First-principles data

Within transition-state theory on RPBE with PBEsol's prefactor, a single Mg adatom at an A step (with a square microfacet) of Rh(111) (remark: the same calculation in r2SCAN+rVV10 missed its lab check on barriers; only a scale, as the barrier is under 3 kT) is found to have a terrace hopping rate per path at 100 °C of 2.2e+11 s⁻¹, a terrace hopping rate per path at 250 °C of 4.4e+11 s⁻¹ and a terrace hopping rate per path at 400 °C of 6.6e+11 s⁻¹.
a single Sn adatom at an A step (with a square microfacet) of Pd(111) was studied in transition-state theory on r²SCAN+rVV10 with PBEsol's prefactor (remark: this method missed its lab check on barriers; the slab's magnetism may be an artefact), where its terrace hopping rate per path at 25 °C equals 1.6e+10 s⁻¹ and its terrace hopping rate per path at 100 °C equals 4e+10 s⁻¹.
Within transition-state theory on RPBE with r²SCAN+rVV10's prefactor, a single Sn adatom at a close-packed step of Ir(100) (remark: the same calculation in r2SCAN+rVV10 missed its lab check on barriers) is found to have a terrace hopping rate per path at 25 °C of 44 s⁻¹, a terrace hopping rate per path at 100 °C of 6400 s⁻¹, a terrace hopping rate per path at 250 °C of 1.9e+06 s⁻¹ and a terrace hopping rate per path at 400 °C of 4.4e+07 s⁻¹.
Within transition-state theory on RPBE, a lone Nb adatom on stepped Zn(0001) at the B step (triangular microfacet) (remark: the same calculation in r2SCAN+rVV10 missed its lab check on barriers; the prefactor is assumed, and may be tenfold off) is found to have a terrace hopping rate per path at 25 °C of 1.6e-05 s⁻¹, a terrace hopping rate per path at 100 °C of 0.070 s⁻¹, a terrace hopping rate per path at 250 °C of 1000 s⁻¹ and a terrace hopping rate per path at 400 °C of 230000 s⁻¹.
Within transition-state theory on r²SCAN+rVV10 with PBEsol's prefactor, a single Cu adatom at a B-type step on Cu(111) with 50% Ru in the edge row, at every other site (remark: this method missed its lab check on barriers; the added element's arrangement is assumed; only a scale, as the barrier is under 3 kT) is found to have a terrace hopping rate per path at 25 °C of 1.7e+11 s⁻¹, a terrace hopping rate per path at 100 °C of 2.8e+11 s⁻¹, a terrace hopping rate per path at 250 °C of 4.8e+11 s⁻¹ and a terrace hopping rate per path at 400 °C of 6.5e+11 s⁻¹.
Within transition-state theory on r²SCAN+rVV10 with RPBE's prefactor, Fe adatom at a close-packed Ni(100) step (remark: this method missed its lab check on barriers) is found to have a terrace hopping rate per path at 25 °C of 2.8 s⁻¹, a terrace hopping rate per path at 100 °C of 760 s⁻¹, a terrace hopping rate per path at 250 °C of 450000 s⁻¹ and a terrace hopping rate per path at 400 °C of 1.6e+07 s⁻¹.
Within transition-state theory on PBEsol, a lone Fe adatom on stepped Hf(0001) at the B step (triangular microfacet) (remark: the same calculation in r2SCAN+rVV10 missed its lab check on barriers; the adatom is metastable, as it's lower once it enters or rearranges the surface; a lower route may have been missed; functionals disagree on its spin) is found to have a terrace hopping rate per path at 25 °C of 4.5e+08 s⁻¹, a terrace hopping rate per path at 100 °C of 3.1e+09 s⁻¹, a terrace hopping rate per path at 250 °C of 2.8e+10 s⁻¹ and a terrace hopping rate per path at 400 °C of 9.7e+10 s⁻¹.
a single Ni adatom at a B step (with a triangular microfacet) of Al(111) was studied in transition-state theory on r²SCAN+rVV10 (remark: this method missed its lab check on barriers; the adatom is metastable, as it's lower once it enters or rearranges the surface; only a scale, as the barrier is under 3 kT), where its terrace hopping rate per path at 400 °C equals 3.3e+11 s⁻¹.
a single Sn adatom at an A step (with a square microfacet) of Os(0001) was studied in transition-state theory on r²SCAN+rVV10 (remark: this method missed its lab check on barriers; only a scale, as the barrier is under 3 kT), where its terrace hopping rate per path at 250 °C equals 8.8e+10 s⁻¹ and its terrace hopping rate per path at 400 °C equals 1.6e+11 s⁻¹.